Ba1 F8 V2 (space group C2/m) / r2SCAN+U / ⟨μ$_{spin}$(V)⟩ including induced moments 2 Bohr magnetons